{"formula": "Pd solute atom at the Σ3 (112) symmetric tilt grain boundary about [1-10] in fcc Cu", "case": "most stable site, solute coverage of 1 atom per 0.63 nm²", "xc": "DFT (r2SCAN)", "shortest Pd-Cu distance from the solute [Å]": 2.51, "Bader charge of the Pd solute [e]": -0.37, "Voronoi volume of the Pd solute [Å³]": 12.7}
{"formula": "indium-doped HfO₂, monoclinic P21/c polymorph, 12.5% cation-site substitution, 3.12% of O sites vacant as compensation", "case": "stress-free, Hf₂₈In₄O₆₂ SQS supercell, one configuration", "xc": "r2SCAN+rVV10", "remark": "not checked against measurements", "shortest edge of the pseudocubic cell [Å]": 5.128, "middle edge of the pseudocubic cell [Å]": 5.165, "longest edge of the pseudocubic cell [Å]": 5.294}
{"formula": "otherwise H-saturated Si(001)(2×1)", "case": "reaction Si2H6(g) → SiH3* + SiH3* (dissociative adsorption; SiH3 goes to the P atom and SiH3 to the Si atom) at the two atoms of one dimer (bare Si and bare P), surface supercell of 2.36 nm²", "xc": "HSE06-D3(BJ)//r2SCAN+rVV10", "remark": "not checked against measurements", "adsorption energy before reaction (negative if bound) [eV]": -0.62}
{"formula": "pristine Co(0001)", "case": "Pt atom (in C7H10Pt; bonded to 3 C, and to 3 Co of the surface) of reacted Pt(MeCp)Me3 (split into C7H10Pt (on Co) and 2 × CH3 (on Co)), adsorbed at an areal density of 1.19/nm²", "xc": "RPBE ΔSCF on r2SCAN+rVV10 geometries", "remark": "its lab check passed, but had no case like this; its calibration, in a metal, may not carry over; other products may be lower; less sure for a transition metal in a compound", "core-level Pt 4f7/2 binding energy (from the Fermi level, calibrated to one measured line) [eV]": 71.33}